DFT results

α-quartz SiO2(0001) with 9.7 geminal silanols per nm², reaction O-H* + HfCl4 → O-HfCl3* + HCl (first ligand exchange), 1.44 nm² cell by HSE06-D3(BJ)//r²SCAN+rVV10 (remark: r2SCAN+rVV10 missed its lab check on barriers; a higher saddle may lie on the way) => activation energy with respect to the adsorbed reactant 0.76 eV, transition state energy with respect to the isolated reactants -0.39 eV, energy barrier of the reverse surface reaction, from adsorbed products 0.34 eV, Ea,overall incl. desorption (largest energy increase from any state to a later one) 0.77 eV
amorphous Al2O3 with 7.2 OH per 100 Å² of surface, reaction OH* + Hthd → thd* + H2O (Hthd = 2,2,6,6-tetramethyl-3,5-heptanedione (enol)), 2.22 nm² cell by r²SCAN+rVV10 (remark: this method missed its lab check on barriers; one patch of a glass that a learned potential made; the slab has a lower form) => energy barrier with respect to the adsorbed state 0.50 eV, TS energy relative to separated reactants -0.97 eV
bare TiN(100), reaction BuCCH → C6H9* + H* (by C-H scission, on the surface's metal atoms; BuCCH = 1-hexyne), 1.16 nm² cell by optB88-vdW//r²SCAN+rVV10 (remark: r2SCAN+rVV10 missed its lab check on barriers) => energy barrier with respect to the adsorbed state 1.12 eV, TS energy relative to separated reactants 0.12 eV
Si(111) terminated with one H per outermost Si atom, etch step (*Si)SiH2(OH) + HF(g) → *SiH + SiH2F(OH)(g) (HF breaking the last Si-Si back bond), 1.15 nm² cell by rev-vdW-DF2//r²SCAN+rVV10 (remark: r2SCAN+rVV10 missed its lab check on barriers) => reaction barrier with respect to the adsorbed reactant 1.50 eV, TS energy relative to separated reactants 1.10 eV, transition-state energy relative to the adsorbed products 2.46 eV
Si0.5Ge0.5(100)-(2×1), with one H on each dimer atom, reaction Mo(CO)6 → Mo(CO)5* + CO, 1.22 nm² cell by rev-vdW-DF2//r²SCAN+rVV10 (remark: r2SCAN+rVV10 missed its lab check on barriers; one random arrangement of the alloy) => energy barrier with respect to the adsorbed state 1.36 eV, TS energy relative to separated reactants 1.00 eV
amorphous Si3N4 with surface concentrations [F] = 4.3 nm⁻² and [NH] = 4.3 nm⁻², etch step (*N)3SiF + CHF3(g) → (*N)2SiF2 + *N(CHF2) (CHF3 breaking the Si-N back bond), at the Si that starts bonded to F at 1.58, N at 1.73, N at 1.77 and N at 1.80 Å, whose 1.73 Å bond breaks, 1.16 nm² cell by HSE06-D3(BJ)//r²SCAN+rVV10 (remark: r2SCAN+rVV10 missed its lab check on barriers; a lower path may exist; its edge-sharing tetrahedra may be unusually reactive; one patch of a glass that a learned potential made; one site of one small amorphous model; the surface is metastable, as it has a lower form) => reaction barrier measured from the adsorbed initial state 3.45 eV, barrier height relative to the separated reactants 3.17 eV, reverse barrier height 2.29 eV, largest energy rise from any state to a later one on the reaction profile (overall barrier) 3.45 eV